Calculated properties

compound  system  functional  remark  infrared intensity (per cell, field normal to the surface) [km/mol]
Si(100)-2×1 saturated with one OH and one H per dimer (OH groups aligned on one side of the row)  band of the torsion of CH3 bonded to C (mixed with the skeletal bend at Hf bonded to three N and O; skeletal bend at N bonded to two C and Hf; one mode per cell) at the reacting site after the step O-H* + Hf(NEtMe)4 → O-Hf(NEtMe)3* + HNEtMe, 1.2 nm² per periodic cell  r2SCAN+rVV10  not checked against measurements; this method's intensities are noisy on Si and Ge, and weak ones by twofold or more; the product may have lower forms  1.3